First-principles data

When RuCuGa$_{2}$ (1 1 0) (P4/mmm, No. 123) (8.8 Å film) is calculated with TM, the work function is 4.73 eV.
We ran DFT-r2SCAN on Ti substituting for Hf in HfNb3WC5 (R3m) (1 in 4) (remark: doubtful: the cells may differ in a second way, such as a distortion that only some of them made, so their differences needn't come from the stated change) and found that its substitution energy is 0.13 eV.
We ran DFT (LDA) on a neutral Si-on-Co antisite in HfCoSi (P4/nmm) (24-atom cell, from the pure elements) (remark: doubtful: it includes the strain energy of another functional's geometry) and found that its defect formation energy is 0.64 eV.
We ran DFT-PBEsol on C$_{N}$ (next to 2 Ga and 2 In) in ordered In$_{0.4}$Ga$_{0.4}$Al$_{0.2}$N (Cm, No. 8) (1 in 25) and found that its computed gap between filled and empty levels is 0.150 eV.
We ran DFT-r2SCAN on Ru$_{Pt}$ in Cu3Au-type MnPt$_{3}$ (1 in 24) (remark: doubtful) and found that its lattice constant a is 3.904 Å, its mean distance from the doped site to its 12 nearest neighbours is 2.738 Å and its change in volume per atom is -0.263 %.
When ordered Mg$_{0.4}$Cd$_{0.4}$Hg$_{0.2}$S (0 1 0) (Cm, No. 8) (4.1 Å film) is calculated with DFT-PBEsol, the surface energy is 0.40 J/m².
We ran DFT-PBEsol on Ti$_{3}$Rh (Cmcm, No. 63) and found that its elastic Debye temperature is 412.5 K.
When neutral Rh$_{Ni}$ in LaRhNiGa$_{2}$ (P4/nmm, No. 129) (30-atom cell, from the pure elements) is calculated with DFT-PBEsol, the defect formation energy is -0.44 eV.
When a two-dimensional (2D) nanosheet of ordered Zr$_{0.75}$Ti$_{0.25}$S$_{2}$ is calculated with HISS, the electron affinity is 5.38 eV.
We ran rVV10 on neutral v$_{Ga}$ (site 1 of 3) in In$_{3}$Ga$_{3}$Se$_{5}$Te (P3m1, No. 156) (48-atom cell, from the pure elements) and found that its defect formation energy is 1.98 eV.
When As$_{Cu}$ in chalcostibite copper antimony disulfide (1 in 8) is calculated with DFT-r2SCAN, the substitution energy is 2.78 eV.
When a (11-20)-oriented film of Ho$_{2}$CF$_{2}$ (about 7 Å thick, with Y for the outermost Ho) is calculated with DFT-PBEsol, the ionization potential is 2.78 eV.
We ran DFT-PBEsol on neutral Si$_{i}$ in magnesium orthosilicate (Mg$_{2}$SiO$_{4}$) (I-42d, No. 122) (56-atom cell, from the pure elements) and found that its defect formation energy is 5.62 eV.
We ran DFT-r2SCAN on neutral v$_{Ge}$ in YRu$_{2}$GeP (I4mm, No. 107) (25-atom cell) and found that its density of states within about 0.4 eV of the Fermi level is 0.538 states/eV per atom.
When Si substituting for Sb in Mn2Ni9Sb (P4/mmm) (1 in 4) is calculated with BEEF-vdW, the density of states within about 0.4 eV of the Fermi level is 0.906 states/eV per atom, the spin polarisation near the Fermi level is 0.48 %, the net spin moment of the cell is 39.59 μB and the largest spin moment on one atom is 3.271 μB.
When ordered Cs$_{0.2}$K$_{0.8}$H (1 0 0) (C2/m, No. 12) (11.7 Å film) is calculated with r2SCAN+SOC, the computed smallest direct gap is 3.138 eV.
When ordered In$_{0.5}$Ga$_{0.5}$P$_{0.5}$Sb$_{0.5}$ (0 1 0) (Cm, No. 8) (6.3 Å film) is calculated with MS-B86bl, the computed smallest direct gap is 0.633 eV.
When HfZrAg (1 0 0) (I4mm, No. 107) (8.0 Å film) is calculated with DFT-r2SCAN, the work function is 3.36 eV.
When BaRh$_{2}$Si$_{2}$ (P2$_{1}$/c, No. 14) is calculated with DFT-PBEsol, the volume is 20.0 Å³ per atom.
When ScPd$_{7}$Ga$_{2}$ (1 0 0) (I4/mmm, No. 139) (4.0 Å film) is calculated with vdW-DF (remark: doubtful), the density of states within about 0.2 eV of the Fermi level is 0.454 states/eV per atom.
We ran PET-OMat-S (machine-learned potential) on Sb substituting for Se (site 1 of 2) in Ag2Ga2Se3Te (C2) (1 in 12) and found that its substitution energy is 1.41 eV.
We ran SCAN on Ti$_{6}$PtSn$_{2}$ (P-62m, No. 189) and found that its density of states within about 0.4 eV of the Fermi level is 1.002 states/eV per atom.
When Zr$_{V}$ (site 1 of 3) in pentavanadium octasulfide (V$_{5}$S$_{8}$) (C2/m, No. 12) (1 in 10) is calculated with DFT-HSE06 (remark: doubtful: the cell isn't fully relaxed), the computed widest gap near the Fermi level is 0.689 eV, the computed gap between filled and empty levels is 0.689 eV, the net spin moment of the cell is 17 μB and the largest spin moment on one atom is 1.957 μB.
We ran HISS on CdGeTeO$_{6}$ (11-20) (P312, No. 149) (5.1 Å film) (remark: doubtful: it includes the strain energy of another functional's geometry) and found that its surface energy is 1.35 J/m².
When ordered K$_{2}$AgAuSe$_{0.5}$S$_{1.5}$ (Imm2, No. 44) is calculated with DFT-PBEsol, the shear modulus (Hill average) is 17.76 GPa, the Young's modulus (Hill average) is 46.13 GPa, the highest zone-centre vibration of the computed cell is 278.7 cm⁻¹, the energy of mixing from K2AgAuS2 and K2AgAuSe2 in the P-6m2 structure is -0.687 meV/atom, the Poisson's ratio (Hill average) is 0.299 and the longitudinal speed of sound in a polycrystal is 3.441 km/s.
We ran DFT-PBEsol on As$_{N}$ (next to 3 Nb and 3 V) in Nb$_{3}$V$_{2}$N$_{5}$ (P-6m2, No. 187) (1 in 20) and found that its density of states within about 0.4 eV of the Fermi level is 0.226 states/eV per atom.
We ran DFT-r2SCAN on ordered Cs$_{0.75}$K$_{0.25}$HfTe$_{2}$ (R3m, No. 160) and found that its density is 6.697 g/cm³, its mean distance to the nearest neighbour is 3.109 Å, its lattice constant a is 8.342 Å, its lattice constant c is 26.82 Å, its mean distance from K to its 6 nearest neighbours is 3.652 Å and its mean distance from Cs to its 6 nearest neighbours is 3.704 Å.
When a sheet of TiMoSe4 (C2/m) (2 layers) is calculated with MS1, the work function is 5.75 eV.
We ran MACE-MPA-0 (machine-learned potential) on V$_{2}$WCr$_{3}$ (1 0 0) (Cmmm, No. 65) (6.2 Å film) and found that its surface energy is 2.93 J/m².
We ran DFT-r2SCAN on Sc$_{5}$IrZn$_{4}$ (P4/mmm, No. 123) and found that its density of states within about 0.2 eV of the Fermi level is 0.685 states/eV per atom.
When the (110) surface of HfZrAuAg (P4mm) (9.8 Å film) is calculated with HSEsol, the work function is 4.38 eV.
When BeNaAgSnSe$_{4}$ (I-4, No. 82) is calculated with MS0, the hole mass (harmonic mean over directions) is 1.112 m_e.